DFT results

an NMR calculation (GIPAW in r2SCAN-L) run on dolomite calcium magnesium carbonate, element: C finished: span of ¹³C's shielding = 67.6 ppm
an NMR calculation (GIPAW in r2SCAN-L) run on PbMgC₂O₆ (R-3, No. 148) finished: span of ¹³C's shielding = 65.9 ppm
an NMR calculation (GIPAW in r2SCAN-L) run on potassium oxalate (Pbam, No. 55) finished: span of ¹³C's shielding = 125.8 ppm